Calculated properties

rev-vdW-DF2 predicts that shandite-type Ni3Sn2S2 [R-3m] (at 15 GPa) has a density of states within about 0.2 eV of the Fermi energy of 0.481 states/eV per atom.
PBE predicts that ZrNbCN [P4/mmm] (-0.5% biaxial strain in the (001) plane) has a density of states within about 0.2 eV of the Fermi energy of 0.366 states/eV per atom, an average v_F of 7.763 10⁵ m/s, an E(ε) − E(0) of 1.292 meV per atom and an average in-plane stress (σ_xx + σ_yy)/2 (tensile > 0) of -3.297 GPa.
LDA gives simple cubic As (remark: doubtful) a density of states within about 0.2 eV of the Fermi energy of 0.395 states/eV per atom.
LAK predicts that monoclinic TaNbN [Cm] has a density of states within about 0.2 eV of the Fermi energy of 0.334 states/eV per atom.